Calculated properties

Calculations on an O atom (bonded to 2 O) of intact adsorbed O3 on clean (001)-oriented monoclinic HfO2 surface (surface coverage 0.95 nm⁻²) with r²SCAN ΔSCF on r²SCAN+rVV10 geometries (remark: its lab check passed, but had no case like this; the surface is metastable, as it has a lower form; at best metastable, as a reacted form is lower; a bond of the surface opens; less sure, as electrons probably drifted into a level that the hole pulls down) yield an O 1s core-level binding energy (CLBE, from the surface's pre-adsorption vacuum level, aligned to one measured peak) of 540.56 eV, an E_B(O 1s) − E_B(substrate O 1s) of 4.51 eV and a ΔBE_final(O 1s) vs. substrate peak of 0.35 eV.
With PBEsol ΔSCF on r²SCAN+rVV10 geometries, we obtain for an O atom (bonded to C, and to Ti of the surface) of intact adsorbed EtCOOH on bare anatase TiO2(101) (coverage 0.86 per nm²) an O 1s core-level binding energy (CLBE, from the surface's pre-adsorption vacuum level, aligned to one measured peak) of 537.85 eV and an E_B(O 1s) − E_B(substrate O 1s) of 2.18 eV.
Calculations on an O atom (in C2H7NOSb; bonded to H and Sb; accepting an H bond from O) of the adsorbed product of the step O-Sb(NMe2)2* + H2O → O-Sb(NMe2)(OH)* + HNMe2 (earlier: Sb(NMe2)3 binds at O-H and loses NMe2 as HNMe2) on α-cristobalite SiO2(101) surface with 4.9 single silanol groups per nm² (surface coverage 0.61 nm⁻²) with HSE06 ΔSCF on r²SCAN+rVV10 geometries (remark: its lab check passed, but had no case like this; the product may have lower forms; less sure, as electrons probably drifted into a level that the hole pulls down) yield an O 1s core-level binding energy (CLBE, from the surface's pre-adsorption vacuum level, aligned to one measured peak) of 538.12 eV and an E_B(O 1s) − E_B(substrate O 1s) of 0.17 eV.
Calculations on a surface O atom (bonded to 3 Zn, and to Al of the adsorbate; 0.1 Å above the adsorbate-free surface's top heavy atom; O-Zn 1.94 to 2.08 Å, O-adsorbate Al 1.88 Å) beside the adsorbed product of the step AlMe2(OiPr) → AlMe(OiPr)* + Me* on wurtzite (B4) ZnO with a bare (10-10) surface (surface coverage 0.75 nm⁻²) with r²SCAN ΔSCF on r²SCAN+rVV10 geometries (remark: its lab check passed, but had no case like this; the product may have lower forms) yield an O 1s core-level binding energy (CLBE, from the surface's pre-adsorption vacuum level, aligned to one measured peak) of 536.05 eV, an E_B(O 1s) − E_B(substrate O 1s) of 0.58 eV, an O 1s initial-state shift vs. the substrate line of 0.37 eV and a ΔBE_final(O 1s) vs. substrate peak of 0.21 eV.
With HSE06 ΔSCF on r²SCAN+rVV10 geometries, we obtain for a surface O atom (bonded to 2 Al, and to Hf of the adsorbate; level with the adsorbate-free surface's top heavy atom; one of 2 alike) beside the adsorbed product of the step O-H* + O-Hf(OH)3* → (O)2Hf(OH)2* + H2O (earlier: HfCl4 binds at O-H and loses Cl as HCl, then H2O replaces the grafted group's Cl with OH, releasing HCl (three times)) on hydroxylated α-Al2O3(0001) (15.3 bridging OH/nm²) (surface coverage 0.73 nm⁻²) (remark: its lab check passed, but had no case like this; the product may have lower forms) an O 1s core-level binding energy (CLBE, from the surface's pre-adsorption vacuum level, aligned to one measured peak) of 534.03 eV and an E_B(O 1s) − E_B(substrate O 1s) of -0.13 eV.
Calculations on a surface O atom (bonded to 2 La, and to Zr of the adsorbate; 0.2 Å below the adsorbate-free surface's top heavy atom; one of 2 alike) beside the adsorbed product of the step O-H* + O-Zr(NEtMe)3* → (O)2Zr(NEtMe)2* + HNEtMe (earlier: Zr(NEtMe)4 binds at O-H and loses NEtMe as HNEtMe) on hydroxylated (0001) slab of hexagonal La2O3 (OH coverage: 10.0 nm⁻²) (surface coverage 0.83 nm⁻²) with r²SCAN ΔSCF on r²SCAN+rVV10 geometries (remark: its lab check passed, but had no case like this; one of several forms of this termination; the surface is metastable, as it has a lower form; the product may have lower forms; a little less sure, as it converged slowly) yield an O 1s core-level binding energy (CLBE, from the surface's pre-adsorption vacuum level, aligned to one measured peak) of 532.43 eV.
Calculations on an O atom (in C5H12CuNO; bonded to C and Cu) of the adsorbed product of the step Si-H* + Cu(dmap)2 → Si-Cu(dmap)* + Hdmap (dmap = 1-dimethylamino-2-propoxo) on H-terminated Si(100)-(2×1) (one H per dimer atom) (surface coverage 0.85 nm⁻²) with HSE06 ΔSCF on r²SCAN+rVV10 geometries (remark: its lab check passed, but had no case like this; the product may have lower forms) yield an O 1s core-level binding energy (CLBE, from the surface's pre-adsorption vacuum level, aligned to one measured peak) of 534.02 eV.
Calculations on a surface O atom (bonded to 2 Zr, and to Si of the adsorbate; 0.1 Å above the adsorbate-free surface's top heavy atom) beside reacted SiMe3F (split into C3H9Si (on O) and F (on Zr)) on clean (-111)-oriented monoclinic ZrO2 surface (surface coverage 0.75 nm⁻²) with PBEsol ΔSCF on r²SCAN+rVV10 geometries (remark: its lab check passed, but had no case like this; other products may be lower) yield an O 1s core-level binding energy (CLBE, from the surface's pre-adsorption vacuum level, aligned to one measured peak) of 536.12 eV and an E_B(O 1s) − E_B(substrate O 1s) of 0.78 eV.
With r²SCAN ΔSCF on r²SCAN+rVV10 geometries, we obtain for a surface O atom (bonded to H and Ga, and to Sn of the adsorbate; donating an H bond to O; 0.4 Å below the adsorbate-free surface's top heavy atom; one of 2 alike) beside the adsorbed product of the step O-H* + O-Sn(NMe2)3* → (O)2Sn(NMe2)2* + HNMe2 (earlier: Sn(NMe2)4 binds at O-H and loses NMe2 as HNMe2) on OH-covered β-Ga2O3(010) (terminal hydroxyl density 5.8 nm⁻², bridging hydroxyl density 5.8 nm⁻²) (surface coverage 0.73 nm⁻²) (remark: its lab check passed, but had no case like this; the product may have lower forms) an O 1s core-level binding energy (CLBE, from the surface's pre-adsorption vacuum level, aligned to one measured peak) of 536.83 eV, an E_B(O 1s) − E_B(substrate O 1s) of 1.09 eV, an O 1s initial-state shift vs. the substrate line of 0.45 eV and a ΔBE_final(O 1s) vs. substrate peak of 0.64 eV.
With PBEsol ΔSCF on r²SCAN+rVV10 geometries, we obtain for an O atom (in C4H10AlO; bonded to C and Al, and to Si of the surface) of the adsorbed product of the step AlMe2(OiPr) → AlMe(OiPr)* + Me* on clean (0001) surface of β-Si3N4 (surface coverage 0.67 nm⁻²) (remark: its lab check passed, but had no case like this; the surface is metastable, as it has a lower form; the product may have lower forms) an O 1s core-level binding energy (CLBE, from the surface's pre-adsorption vacuum level, aligned to one measured peak) of 538.45 eV.
Calculations on an O atom (bonded to C, and to In of the surface; accepting an H bond from O) of intact adsorbed acetylacetone (enol) on bare bixbyite In2O3(111) (coverage 0.56 per nm²) with HSE06 ΔSCF on r²SCAN+rVV10 geometries (remark: at best metastable, as a reacted form is lower) yield an O 1s core-level binding energy (CLBE, from the surface's pre-adsorption vacuum level, aligned to one measured peak) of 536.15 eV and an E_B(O 1s) − E_B(substrate O 1s) of 1.24 eV.